Calculated properties

L10 MnGa (P4/mmm) by AM05 → calculated energy gap 0.0 eV
PdWS3Se (P3m1), at 3 GPa by rev-vdW-DF2 → calculated energy gap 0.0 eV
tetragonal MnPbSe2 (I4_1/amd, No. 141), lattice parameters set to CaMnSe2 values by HSE → calculated energy gap 0.8 eV
monoclinic GeSi2 (Cm, No. 8), uniaxial [100] strain of +2%, laterally clamped by HSE06@PBE (remark: doubtful: the step to a band edge, which was taken from another method's bands, may not hold here) → calculated energy gap 0.9 eV
Pd2GeSi (P21/m), +0.75% biaxial strain in the (010) plane by GGA-PBEsol → calculated energy gap 0.0 eV
cubic Cs3AlF6 (Fm-3m), +2% uniaxial strain along [111], other dimensions held by RPBE → calculated energy gap 6.1 eV
monoclinic Nb3Ta3AsP5 (Cm, No. 8), -1.2% [001] uniaxial strain by GGA-PBE → calculated energy gap 0.0 eV
InGaS2 (Pmn21), on the lattice of InGaSe2 by PBEsol0 → calculated energy gap 2.7 eV